First-principles data

- K2NaRhF6 (Fm-3m), (110) surface, 5.9 Å film: HISS valence band maximum below the vacuum level 7.50 eV